Computed values

Crystal; Symmetry; Method; Remark; ΔE_mix vs. Pnma HfTiNi and Pnma HfTiPd [meV/atom]
Hf2Ti2NiPd; Pmn21, orthorhombic; vdW-DF-cx; doubtful: it includes the strain energy of another functional's geometry; 6.363
Hf4Ti4NiPd3; Pm, monoclinic; vdW-DF-cx; doubtful: it includes the strain energy of another functional's geometry; 1.862